r2SCAN meta-GGA predicts that MoPtAl2 (space group P4/mmm) has a cell volume per atom of 14.6 Å³/atom.
DFT (PBEsol) gives VMn₂ (space group I4/mmm) a cell volume per atom of 11.1 Å³/atom.